Calculated properties

Within MS2, GaAlSTeSe (P1) (remark: doubtful: it includes the strain energy of another functional's geometry) is found to have a mixing energy relative to GaAlSSe2 and GaAlSTe2 in the Cc structure of 8.662 meV atom⁻¹.